Computed values

Electrons as charge carriers in PdAg2CaF6 (C2/m) was studied in r2SCAN + SOC (remark: The undoped crystal's own electrons and holes change the coefficient by 10 μV/K or more up to 10¹⁸ per cm³ at 900 K, and the second set's often at heavier doping and lower temperature too. Those values hang on the gap, and on giving electrons and holes the same relaxation time. r2SCAN usually makes a gap too narrow. HSE06 gives these bands a gap of 3.35 eV; The electrons are so heavy that they may hop rather than move in bands, which the calculation assumes), where its Seebeck coefficient at 600 K (doping 1e+18 per cm³) equals -830 μV/K, its Seebeck coefficient at 600 K (doping 1e+19 per cm³) equals -631 μV/K, its Seebeck coefficient at 600 K (doping 1e+20 per cm³) equals -432 μV/K and its Seebeck coefficient at 600 K (doping 1e+21 per cm³) equals -229 μV/K. Within HSE06 + SOC, electrons as charge carriers in barium zinc pyrophosphate (P-1) is found to have a Seebeck coefficient at 600 K (doping 1e+18 per cm³) of -501 μV/K, a Seebeck coefficient at 600 K (doping 1e+19 per cm³) of -306 μV/K and a Seebeck coefficient at 600 K (doping 1e+20 per cm³) of -130 μV/K.